First-principles data

* Na<sub>2</sub>CeMnCl<sub>8</sub> (No. 10): r2SCAN+U+rVV10 nearest neighbours (Mn–Cl) 2.39 Å, nearest neighbours (Ce–Cl) 2.60 Å, nearest neighbours (Na–Cl) 2.69 Å
* LiHoGe (No. 189): r2SCAN nearest neighbours (Li–Ge) 2.67 Å, nearest neighbours (Ho–Ge) 2.97 Å